DFT results

According to PBEsol, InBN2 (P3m1) has a calculated density of 6.143 g/cm3, a nearest-neighbor distance averaged over all atoms of 1.702 Å, a lattice parameter a of 3.040 Å, a c-axis lattice parameter of 5.189 Å and an average nearest-neighbor distance at the 4-coordinate In site of 2.077 Å.

At the PBEsol level, rhombohedral Fe₃Zn₂Ge (R3̄m, No. 166) shows a calculated density of 8.017 g/cm3, a nearest-neighbor distance averaged over all atoms of 2.472 Å, a lattice parameter a of 4.850 Å, a c-axis lattice parameter of 11.31 Å and an average nearest-neighbor distance at the 16-coordinate Zn site of 2.830 Å.

At the PBEsol level, rhombohedral AlYB₂O₆ (R3̄, No. 148) shows a calculated density of 3.998 g/cm3, a nearest-neighbor distance averaged over all atoms of 1.526 Å, a lattice parameter a of 4.702 Å, a c-axis lattice parameter of 15.19 Å and an average nearest-neighbor distance at the 6-coordinate Y site of 2.288 Å.

According to HSE06, orthorhombic NbLu₃O₇ (Pnma, No. 62) has a calculated density of 8.638 g/cm3, a nearest-neighbor distance averaged over all atoms of 2.064 Å, a lattice parameter a of 7.279 Å, a b-axis length of 10.35 Å, a c-axis lattice parameter of 7.445 Å and a mean first-shell distance at the Lu site of 2.306 Å.

At the r2SCAN+rVV10 level, tetragonal Cd₂SSe (P4/nmm, No. 129) shows a calculated density of 6.485 g/cm3, a nearest-neighbor distance averaged over all atoms of 2.711 Å, a lattice parameter a of 3.937 Å, a c-axis lattice parameter of 11.10 Å and an average nearest-neighbor distance at the 3-coordinate Cd site of 2.755 Å.

At the HSE06+D3 level, trigonal PbCa₂Cl₆ (P3̄1c, No. 163) shows a calculated density of 3.103 g/cm3, a nearest-neighbor distance averaged over all atoms of 2.771 Å, a lattice parameter a of 7.259 Å and a c-axis lattice parameter of 11.73 Å.

According to r2SCAN, Ta2Co3Cu (R-3m) has a calculated density of 13.25 g/cm3, a nearest-neighbor distance averaged over all atoms of 2.480 Å, a lattice parameter a of 4.784 Å, a c-axis lattice parameter of 11.42 Å and an average nearest-neighbor distance at the 16-coordinate Ta site of 2.812 Å.

At the r2SCAN level, tetragonal NbTaK₂O₆ (P4/mmm, No. 123) shows a calculated density of 5.842 g/cm3, a nearest-neighbor distance averaged over all atoms of 2.161 Å, a lattice parameter a of 3.993 Å, a c-axis lattice parameter of 7.987 Å and a minimum nearest-neighbour distance for Nb of 1.997 Å.